DFT results

crystal  case  theory  remark  ¹¹⁵In quadrupolar coupling constant C_Q [MHz]  η (EFG)
low-density a-InGaZnO4 model with ρ = 4.75 g·cm⁻³  In atom (with a share of the trapped electrons; neighbours O at 2.20 and 2.35 Å; nearest metal Zn at 3.32 Å; 3.19 Å from the defect) at interstitial H (charge -1; as a hydroxyl; nearest metals Ga at 2.5 Å, Zn at 2.5 Å, Ga at 2.9 Å, Zn at 2.9 Å and Zn at 3.2 Å)  LAK on r2SCAN geometries  such values missed their lab check, which had only other elements; a learned potential made the glass; metals trap two of the electrons, and in HSE06 such forms are almost never as stable as charge +1; includes a lasting rearrangement of the glass  -317  0.83